Computed values

the gas-phase dissociative electron attachment e⁻ + YCl3(PH3) → YCl3⁻ + PH3 | B2GP-PLYP-D3(BJ)//ωB97X-D3(BJ) (remark: not checked against measurements) | reaction threshold energy from thermochemistry at 0 K: -0.56 eV
the gas-phase dissociative ionization e⁻ + Sn(OH)(OiPr) → Sn(OH)⁺ + OiPr + 2 e⁻ | B2GP-PLYP-D3(BJ)//ωB97X-D3(BJ) (remark: not checked against measurements) | reaction threshold energy from thermochemistry at 0 K: 10.34 eV
dissociative electron ionisation of isolated W(NH2) (products: W, NH2⁺, 2 e⁻) | CCSD(T)//ωB97X-D3(BJ) (remark: not checked against measurements; includes a large, rough spin-orbit shift; a ground state's spin is unsure) | reaction threshold energy from thermochemistry at 0 K: 14.93 eV
C2H3⁻ formation by dissociative electron capture in gaseous SbH2(vinyl) with loss of neutral SbH2 | ωB97M-V//ωB97X-D3(BJ) (remark: not checked against measurements) | reaction threshold energy from thermochemistry at 0 K: 2.02 eV